DFT results

Calculations on an In atom (bonded to 4 O and 1 H; to 6 O without the defect; 1.92 Å from the defect) at an O vacancy holding one H (charge -1; as H on metal; the missing O was bonded to 1 In, 1 Ga and 2 Zn; nearest metals Zn at 1.7 Å, Zn at 1.8 Å, Ga at 1.8 Å, In at 2.6 Å and Zn at 3.3 Å) in amorphous phase of InGaZnO4 (270 K/ps quench) with HSE06 on r2SCAN geometries (remark: such values missed their lab check, which had only other elements; a learned potential made the glass; it may ionize in a larger cell; metals trap two of the electrons, and in HSE06 such forms are almost never as stable as charge +1) yield a quadrupole coupling C_Q of ¹¹⁵In of 224 MHz.